Calculated properties

Task: estimate the r²SCAN result for Sr2Zn6In [P-3m1].
Answer: C11 68.6 GPa, C12 42.0 GPa, C13 37.2 GPa, C33 85.0 GPa, C44 29.0 GPa and C14 14.9 GPa

Q: What does r²SCAN give for SrAgGa6 [P4/mmm]?
A: The C11 is 80.9 GPa, the C12 is 50.4 GPa, the C13 is 45.5 GPa, the C33 is 117 GPa, the C44 is 27.3 GPa and the C66 is 17.0 GPa.

Task: estimate the r²SCAN result for BaIr2Ga2 [Fddd].
Answer: C44 45.4 GPa, C55 42.8 GPa and C66 31.9 GPa

Q: What does r²SCAN give for ScNiIrSi2 [I-4m2]?
A: The C11 is 244 GPa, the C12 is 95.0 GPa, the C13 is 143 GPa, the C33 is 311 GPa, the C44 is 84.1 GPa and the C66 is 84.7 GPa.